Simulation summary

formula	system	method	remark	surface stress σ_s parallel to the 5.81 Å side of the cell (+ tensile, − compressive) [N/m]	diagonal component of the surface stress tensor perpendicular to the 5.81 Å lattice vector (tension taken as positive) [N/m]	abs. shear surface stress (along the 5.81 Å cell axis) [N/m]
β-Ga₂O₃ film (C2/m phase, (010) orientation, free-standing, 12 cation layers)	indexed on a 12.2 × 3.0 × 5.8 Å cell, bare	r2SCAN+rVV10	not checked against measurements	-0.31	2.44	0.51